First-principles data

r²SCAN run on LaReCdH₆ (No. 216) finished: cell volume per atom = 10.6 Å^3/atom
r²SCAN run on Sr₃LaRhO₆ (No. 167) finished: absolute value of eQV_zz/h at the lanthanum nucleus = 192 MHz, highest zero-field quadrupole resonance frequency of the La nuclei = 41.1 MHz, EFG V_zz (Rh) = 3.17 ×10²¹ V/m², η of the EFG at Rh = 0.00, EFG V_zz (O) = 8.80 ×10²¹ V/m², η of the EFG at O = 0.25